Simulation summary

## Gd4AsSe3 (space group R-3m), temperature: 300
r²SCAN results
4ph scattering rate Γ_4ph normalised by the total rate for heat-carrying modes at 300 K (BTE with r2SCAN force constants): 15.9 %
cutoff MFP giving half of the total lattice thermal conductivity at 300 K by the BTE with the r2SCAN meta-GGA: 193.7 nm

## Co3Sn7 (space group Im-3m), temperature: 300
r²SCAN results
4ph scattering rate Γ_4ph normalised by the total rate for heat-carrying modes at 300 K (BTE with r2SCAN force constants): 6.9 %
cutoff MFP giving half of the total lattice thermal conductivity at 300 K by the BTE with the r2SCAN meta-GGA: 24.7 nm

## Gd2Ni2Cl (space group P63/mmc), temperature: 300
r2SCAN+rVV10 results
4ph scattering rate Γ_4ph normalised by the total rate for heat-carrying modes at 300 K (BTE with r2SCAN force constants): 11.9 %
cutoff MFP giving half of the total lattice thermal conductivity at 300 K by the BTE with the r2SCAN meta-GGA: 5.5 nm

## Hf2GaC (space group P63/mmc), temperature: 300
r2SCAN+rVV10 results
4ph scattering rate Γ_4ph normalised by the total rate for heat-carrying modes at 300 K (BTE with r2SCAN force constants): 7.1 %
cutoff MFP giving half of the total lattice thermal conductivity at 300 K by the BTE with the r2SCAN meta-GGA: 59.3 nm

## Ga6As (space group R-3m), temperature: 300
r²SCAN results
4ph scattering rate Γ_4ph normalised by the total rate for heat-carrying modes at 300 K (BTE with r2SCAN force constants): 12.6 %
cutoff MFP giving half of the total lattice thermal conductivity at 300 K by the BTE with the r2SCAN meta-GGA: 111.0 nm

## Ag2NiF6 (space group P21/c), temperature: 300
r²SCAN results
4ph scattering rate Γ_4ph normalised by the total rate for heat-carrying modes at 300 K (BTE with r2SCAN force constants): 14.5 %
cutoff MFP giving half of the total lattice thermal conductivity at 300 K by the BTE with the r2SCAN meta-GGA: 6.3 nm

## HfMoN2 (space group P-6m2), temperature: 300
r²SCAN results
4ph scattering rate Γ_4ph normalised by the total rate for heat-carrying modes at 300 K (BTE with r2SCAN force constants): 4.0 %
cutoff MFP giving half of the total lattice thermal conductivity at 300 K by the BTE with the r2SCAN meta-GGA: 119.1 nm

## Ba3InN (space group Amm2), temperature: 300
r²SCAN results
4ph scattering rate Γ_4ph normalised by the total rate for heat-carrying modes at 300 K (BTE with r2SCAN force constants): 13.7 %
cutoff MFP giving half of the total lattice thermal conductivity at 300 K by the BTE with the r2SCAN meta-GGA: 5.0 nm

## Sn3Se4 (space group Pbam), temperature: 300
r2SCAN+rVV10 results
4ph scattering rate Γ_4ph normalised by the total rate for heat-carrying modes at 300 K (BTE with r2SCAN force constants): 11.6 %
cutoff MFP giving half of the total lattice thermal conductivity at 300 K by the BTE with the r2SCAN meta-GGA: 10.3 nm

## NaNb3O6 (space group Immm), temperature: 300
r²SCAN results
4ph scattering rate Γ_4ph normalised by the total rate for heat-carrying modes at 300 K (BTE with r2SCAN force constants): 7.9 %
cutoff MFP giving half of the total lattice thermal conductivity at 300 K by the BTE with the r2SCAN meta-GGA: 47.2 nm

## Sc2InO (space group P63/mmc), temperature: 300
r²SCAN results
4ph scattering rate Γ_4ph normalised by the total rate for heat-carrying modes at 300 K (BTE with r2SCAN force constants): 10.0 %
cutoff MFP giving half of the total lattice thermal conductivity at 300 K by the BTE with the r2SCAN meta-GGA: 22.4 nm

## aluminate sodalite Cd4Al6O12Te
r²SCAN results
4ph scattering rate Γ_4ph normalised by the total rate for heat-carrying modes at 300 K (BTE with r2SCAN force constants): 7.0 %

## Y3VO6 (space group Cmc21), temperature: 300
r²SCAN results
4ph scattering rate Γ_4ph normalised by the total rate for heat-carrying modes at 300 K (BTE with r2SCAN force constants): 6.6 %
cutoff MFP giving half of the total lattice thermal conductivity at 300 K by the BTE with the r2SCAN meta-GGA: 44.4 nm

## spinel ZnFe2O4 (space group Fd-3m), temperature: 300
r²SCAN results
4ph scattering rate Γ_4ph normalised by the total rate for heat-carrying modes at 300 K (BTE with r2SCAN force constants): 8.0 %
cutoff MFP giving half of the total lattice thermal conductivity at 300 K by the BTE with the r2SCAN meta-GGA: 142.1 nm

## AgCuHgGeSe4 (space group I-4), temperature: 300
r2SCAN+rVV10 results
4ph scattering rate Γ_4ph normalised by the total rate for heat-carrying modes at 300 K (BTE with r2SCAN force constants): 37.0 %
cutoff MFP giving half of the total lattice thermal conductivity at 300 K by the BTE with the r2SCAN meta-GGA: 3.4 nm

## Gd3CuO6 (space group P-1), temperature: 300
r²SCAN results
4ph scattering rate Γ_4ph normalised by the total rate for heat-carrying modes at 300 K (BTE with r2SCAN force constants): 15.0 %
cutoff MFP giving half of the total lattice thermal conductivity at 300 K by the BTE with the r2SCAN meta-GGA: 15.7 nm

## LaBiSe (space group P4/nmm), temperature: 300, grain: 20
r²SCAN results
4ph scattering rate Γ_4ph normalised by the total rate for heat-carrying modes at 300 K (BTE with r2SCAN force constants): 11.3 %
cutoff MFP giving half of the total lattice thermal conductivity at 300 K by the BTE with the r2SCAN meta-GGA: 15.9 nm

## Sc2SiTe (space group I41/amd), temperature: 300
r²SCAN results
4ph scattering rate Γ_4ph normalised by the total rate for heat-carrying modes at 300 K (BTE with r2SCAN force constants): 7.3 %
cutoff MFP giving half of the total lattice thermal conductivity at 300 K by the BTE with the r2SCAN meta-GGA: 45.1 nm

## CaAs2P (space group P-1), temperature: 300
r2SCAN+rVV10 results
4ph scattering rate Γ_4ph normalised by the total rate for heat-carrying modes at 300 K (BTE with r2SCAN force constants): 11.1 %
cutoff MFP giving half of the total lattice thermal conductivity at 300 K by the BTE with the r2SCAN meta-GGA: 14.3 nm

## Sb8Te9 (space group R-3m)
r2SCAN+D4 results
4ph scattering rate Γ_4ph normalised by the total rate for heat-carrying modes at 300 K (BTE with r2SCAN force constants): 11.6 %
cutoff MFP giving half of the total lattice thermal conductivity at 300 K by the BTE with the r2SCAN meta-GGA: 9.6 nm

## α-SrSi2, temperature: 300
r²SCAN results
4ph scattering rate Γ_4ph normalised by the total rate for heat-carrying modes at 300 K (BTE with r2SCAN force constants): 7.9 %
cutoff MFP giving half of the total lattice thermal conductivity at 300 K by the BTE with the r2SCAN meta-GGA: 26.1 nm